Formula	System	Functional	Remark	Si 2p initial-state shift with respect to the average binding energy in the interior of the silicon without the defect [eV]	Final-state relaxation part of the Si 2p chemical shift vs. the average line inside defect-free silicon [eV]
Si3N4/Si(001) interface	Si atom (bonded to 3 Si at 2.35 to 2.41 Å; 2.1 Å from the defect's centre; 5.1 Å into the Si from the interface) at a Si vacancy (charge -1; spin moment 1 μB; 3.8 Å into the Si from the interface) in a stack	PBEsol ΔSCF on HSE06 geometries	atoms' shifts narrowly missed their lab check; one small model of the interface; atoms move off their sites; the frozen core made Si's shifts 12% too large in test molecules	-0.42	-0.36